NH4CdCl3 (Pnma): calculated and measured properties

### Density
| source | value | notes |
|---|---|---|
| r²SCAN+rVV10 | 3.01 g/cm³ | calculated |
| lab | 2.92 g/cm³ | orthorhombic |
| lab | 2.93 g/cm³ | - |